| crystal | space group | functional | result | measured |
|---|---|---|---|---|
| monoclinic lead aluminate (PbAl2O4) | P2_1, No. 4 | DFT (r2SCAN) | mass density 5.46 g/cm³; E_hull (compound itself excluded from the hull) 25 meV/atom; cohesive energy 5.75 eV/atom | density 5640 kg/m³, or 5.64 g/cm³ |
| orthorhombic zinc tellurite (ZnTeO3) | Pbca, No. 61 | r2SCAN+rVV10 | mass density 5.70 g/cm³; E_hull (compound itself excluded from the hull) 1 meV/atom; cohesive energy 3.92 eV/atom | density 5.31 g/cm³ (experimental, not X-ray density) |
| trigonal Sc3AsSeS | P3m1, No. 156 | r2SCAN+rVV10 | mass density 4.59 g/cm³; E_hull (compound itself excluded from the hull) 29 meV/atom; cohesive energy 5.47 eV/atom; D(E_F) 0.44 per eV per atom | - |
| orthorhombic Ta2Sn2Pb4O13 | C222_1, No. 20 | DFT (r2SCAN) | mass density 9.02 g/cm³; E_hull (compound itself excluded from the hull) -21 meV/atom; cohesive energy 5.49 eV/atom | - |
| orthorhombic FeTaB3 | Cmcm, No. 63 | DFT (r2SCAN) | mass density 10.22 g/cm³; E_hull (compound itself excluded from the hull) 37 meV/atom; cohesive energy 6.77 eV/atom; D(E_F) 0.29 per eV per atom | - |
| ScCoB4 | Cmmm | DFT (r2SCAN) | mass density 4.76 g/cm³; cohesive energy 6.21 eV/atom; D(E_F) 0.264 per eV per atom | - |
| orthorhombic AuTlO2 | Imma, No. 74 | DFT (r2SCAN) | mass density 11.14 g/cm³; E_hull (compound itself excluded from the hull) 77 meV/atom; cohesive energy 3.26 eV/atom; D(E_F) 0.07 per eV per atom | - |
| tetragonal Cd2CuTlSb2Se6 | I-42m, No. 121 | DFT (r2SCAN) | mass density 5.87 g/cm³; E_hull (compound itself excluded from the hull) 7 meV/atom; cohesive energy 2.83 eV/atom | - |